cubic MoO3 [#197]
functional: HSE
E_f: -1.9 eV per atom
observed: MoO3 (orthorhombic MoO3 type, Pnma): formation enthalpy = -180.3 kcal/mol (298 K)

rock-salt ScN [#225]
functional: r²SCAN+rVV10
E_f: -2.3 eV per atom
observed: formation enthalpy = -313.8 kJ/mol, or -1.626 eV/atom (298.15 K)

tetragonal InLa2Ge2 [#127]
functional: r²SCAN+rVV10
E_f: -0.9 eV per atom

trigonal Si5As3H [#164]
functional: r²SCAN
E_f: -0.1 eV per atom

monoclinic H2TeO4 [#14]
functional: r²SCAN+D4
E_f: -1.0 eV per atom

Ag15CuNbP15N32 [I-4]
functional: r²SCANh
E_f: -0.2 eV per atom

rhombohedral Mg3Se2I2 [#166]
functional: r²SCAN
E_f: -1.3 eV per atom

monoclinic MoLi47O24 [#6]
functional: r²SCAN
E_f: -1.8 eV per atom

Sc10RuRhPd6CuHg [P4mm]
functional: r²SCAN
E_f: -0.8 eV per atom

Ge11Si6 [Imm2]
functional: HSE
E_f: 0.0 eV per atom

Cu2TiSi4O12 [C2/m]
functional: r²SCAN+U+rVV10
E_f: -2.6 eV per atom

Mg2HfV2O6 [Pnma]
functional: r²SCAN+U
E_f: -2.9 eV per atom

orthorhombic Re2ZnN4 [#58]
functional: r²SCAN
E_f: -0.2 eV per atom

monoclinic FeMn2Sr8N8 [#12]
functional: r²SCAN
E_f: -0.9 eV per atom

orthorhombic ZnCa4Si3 [#44]
functional: r²SCAN
E_f: -0.5 eV per atom

CsBiMo2O8 [Pccm]
functional: r²SCAN
E_f: -2.1 eV per atom

tetragonal Ir2Nb2Ca [#139]
functional: r²SCAN
E_f: -0.6 eV per atom

rhombohedral AlNi2RbO6 [#148]
functional: r²SCAN+U
E_f: -1.7 eV per atom

Ba4AlSe5 [P-1]
functional: r²SCAN+rVV10
E_f: -2.0 eV per atom

triclinic Co3NiAs4HTe4 [#1], NSP calculation
functional: r²SCAN
E_f: -0.1 eV per atom

orthorhombic Tm2SrSe4 [#62]
functional: r²SCAN+rVV10
E_f: -2.3 eV per atom

tetragonal Al2NbTa [#139]
functional: r²SCAN
E_f: -0.3 eV per atom

tetragonal Zr2Ba3Se2S5 [#136]
functional: r²SCAN
E_f: -2.2 eV per atom

orthorhombic TiMn2O5 [#63]
functional: HSE
E_f: -2.4 eV per atom

trigonal MoWTi7La8Sb7O48 [#149]
functional: r²SCAN
E_f: -2.8 eV per atom

CsTi18Ru2Bi8O [P-3m1]
functional: r²SCAN+rVV10
E_f: -0.4 eV per atom

Zr5TiMo12O47Se [Cm]
functional: r²SCAN+rVV10
E_f: -2.5 eV per atom

orthorhombic BeLi2S2 [#72]
functional: r²SCAN
E_f: -1.3 eV per atom

Zr2Ta2W3O2 [I4/mmm]
functional: r²SCAN+rVV10
E_f: -1.2 eV per atom

tetragonal SnMnRu2 [#139]
functional: r²SCAN
E_f: -0.2 eV per atom

cubic Ga2CuRh [#225]
functional: r²SCAN
E_f: -0.3 eV per atom

rhombohedral Zn4CuYSr3Na2Si5 [#160]
functional: r²SCAN+rVV10
E_f: -0.4 eV per atom